Simulation summary

[HSE] hexagonal lanthanum(III) oxide [P-3m1], La-site Fe, charge +1, spin 3, about Cs symmetry, nucleus: La with 7 O at 2.32 to 2.73 Å, 3.38 Å from the atom with the most spin, mean of 2 alike (remark: hardly checked against measurements for such a metal; the isotropic part lacks core polarization): isotropic part of the ¹³⁹La hyperfine tensor = 4.25 MHz, anisotropic ¹³⁹La hyperfine coupling constant b (A∥ = a + 2b) = 0.63 MHz